Calculated properties

GGA-PBEsol gives the Σ81 (778)[1-10] symmetric tilt grain boundary in bcc W (remark: the same calculation in r2SCAN missed its lab check) a grain boundary energy of 2.564 J/m².
rev-vdW-DF2 predicts that CH3O* dissociation into HCHO* + H* on ScSi(010) (Sc/Si termination, c < a < b setting) (remark: not checked against measurements) has a reaction energy (each species adsorbed separately) of 0.50 eV.